Computed values

| Formula | System | Method | Remark | Result |
|---|---|---|---|---|
| clean Rh(111) surface | band of the Rh-C stretch of CH3 bonded to Al and Rh (one mode per cell) at the reacting site after the step AlMe3 → AlMe2* + Me*, cell area 1.0 nm² | r2SCAN+rVV10 | not checked against measurements; the product may have lower forms | I_IR per cell (E ⊥ surface) 1.8 km/mol |
| SiO2(101) (α-cristobalite, 4.9 single silanols/nm²) | band of the O-H stretch of weakly hydrogen-bonded OH bonded to Si (3 modes per cell) at the reacting site after the step O-SiMe3* + Al2Me6 → O-Al2Me5* + SiMe4 (earlier: SiMe3(NMe2) binds at O-H and loses NMe2 as HNMe2), cell area 1.6 nm² | GGA-PBEsol | not checked against measurements; the product may have lower forms; rough, from few k-points | IR intensity per cell summed over both in-plane directions 1700 km/mol |
| a-Si3N4 with 4.3 NH2 sites/nm² and 4.3 NH sites/nm² | band of the antisymmetric N-H stretch of weakly hydrogen-bonded NH2 bonded to Hf and Si (one mode per cell) at the reacting site after the step N-H* + HfCl4 → N-HfCl3* + HCl, cell area 1.2 nm² | GGA-PBEsol | not checked against measurements; one small patch, and a learned potential made the glass; the product may have lower forms; rough, from few k-points | IR intensity per cell summed over both in-plane directions 120 km/mol |
| pristine Si(001)(2×1) | band of the Si-H stretch of SiH3 bonded to C (the lower in wavenumber of 2 such; 2 modes per cell) at the reacting site after the step SiH4(g) → SiH3* + H* (at the two atoms of one dimer (bare Si and bare C)), cell area 2.4 nm² | GGA-PBEsol | not checked against measurements; another conformer than in r2SCAN+rVV10; the product may have lower forms; rough, from few k-points | IR intensity per cell summed over both in-plane directions 380 km/mol |
| Al2O3(0001) (α phase, bare surface) | band of the antisymmetric C-H stretch of CH3 bonded to Si (5 modes per cell) at the reacting site after the step SiMe3Cl → SiMe3* + Cl*, cell area 1.4 nm² | r2SCAN+rVV10 | not checked against measurements; other bonds also changed, which the equation doesn't show; the product may have lower forms | I_IR per cell (E ⊥ surface) 11 km/mol |
| clean W(110) surface | band of the W-O stretch of O bonded to Mo and three W (mixed with the Mo-O stretch of O bonded to Mo and three W; the highest in wavenumber of 3 such; one mode per cell) at the reacting site after the step MoO2Cl* → MoO2* + Cl* (earlier: MoO2Cl2 dissociates at its bond to Cl), cell area 1.1 nm² | GGA-PBEsol | not checked against measurements; other bonds also changed, which the equation doesn't show; the product may have lower forms | I_IR per cell (E ⊥ surface) 1.2 km/mol |
| bare Al(111) | band of the rock of CH3 bonded to Si (the highest in wavenumber of 3 such; 3 modes per cell) at the reacting site before the step SiMe3* → SiMe2* + Me* (earlier: SiMe3(NMe2) dissociates at its bond to NMe2), 1.1 nm² cell | r2SCAN+rVV10 | not checked against measurements | I_IR per cell (E ⊥ surface) 82 km/mol |
| a-InGaZnO4 (6.9 OH/nm²) | band of the Si-Cl stretch of Cl bonded to Si (the lower in wavenumber of 2 such; one mode per cell) at the reacting site after the step O-Si(SiCl3)Cl2* + H2O → O-Si(SiCl3)Cl(OH)* + HCl (earlier: Si2Cl6 binds at O-H and loses Cl as HCl; SiCl3 = trichlorosilyl), cell area 1.2 nm² | GGA-PBEsol | not checked against measurements; one small patch, and a learned potential made the glass; another conformer than in r2SCAN+rVV10; the product may have lower forms; rough, from few k-points | IR intensity per cell summed over both in-plane directions 84 km/mol |
| Ru(0001) with 0.25 ML of O in hcp hollows, (2×2) | band of the antisymmetric C-H stretch of CH3 bonded to Al (2 modes per cell) at the reacting site after the step AlMe3 → AlMe2* + Me*, cell area 1.0 nm² | r2SCAN+rVV10 | not checked against measurements; the product may have lower forms | I_IR per cell (E ⊥ surface) 2.9 km/mol |
| clean Ir(111) surface | band of the umbrella of CH3 bonded to C (one mode per cell) at the reacting site before the step Et* + H* → C2H6 (earlier: C2H6 dissociates at a bond to H), cell area 1.0 nm² | GGA-PBEsol | not checked against measurements | I_IR per cell (E ⊥ surface) 0.9 km/mol |
| SH/H-terminated Ge(100)-(2×1) (one of each per dimer, all SH on the same side of the dimer row) | band of the S-H stretch of SH bonded to Ge and Hf (one mode per cell) at the reacting site after the step S-H* + HfCl4 → S-HfCl3* + HCl, cell area 1.3 nm² | GGA-PBEsol | not checked against measurements; the product may have lower forms | I_IR per cell (E ⊥ surface) 0.4 km/mol |